DFT results

formula & symmetry & system & theory & calculated E$_{gap}$ [eV] \\
\hline
Br2 I2 Li2 Zn1 & P1, no. 1 & -1% uniaxial strain along [010] & optB88-vdW & 3.31 \\